| compound | symmetry | method | formation energy [eV/atom] | expt. |
|---|---|---|---|---|
| antifluorite dimagnesium stannide | Fm-3m | DFT (r2SCAN) | -0.26 | formation enthalpy = -76.57 kJ/mol |
| AlO(OH) | R3m | DFT (r2SCAN) | -2.48 | AlO(OH) (boehmite, Cmcm): formation enthalpy = -990.4 kJ/mol, or -2.566 eV/atom (298.15 K) |
| ZrHfAsTe | R3m | r2SCAN+rVV10 | -1.02 | - |
| ordered Ga0.5Al0.5 | P-3m1 | DFT (r2SCAN) | 0.05 | - |
| FeMnGdO5 | Pbam | DFT (r2SCAN) | -2.54 | - |
| BaGaP2N5 | P212121 | r2SCAN+rVV10 | -0.99 | - |
| boron monosulfide (BS) | P-3m1 | optB86b-vdW | -0.46 | - |
| ordered Cs2Hg0.5Cd0.5Sn | P-1 | r2SCAN+rVV10 | -0.28 | - |
| AlGd2SbO7 | Imma | DFT (r2SCAN) | -3.02 | - |
| Ni2PO4F | Cc | DFT (r2SCAN) | -1.96 | - |
| Sc4Lu2SiS5 | Cmcm | DFT (r2SCAN) | -1.90 | - |
| Ga6In2Pt9Ca2 | R-3m | DFT (r2SCAN) | -0.79 | - |